Calculated properties

r2SCAN+rVV10 run on Y6RuSb2 (No. 189) finished: max. NQR freq. (Sb) = 9.95 MHz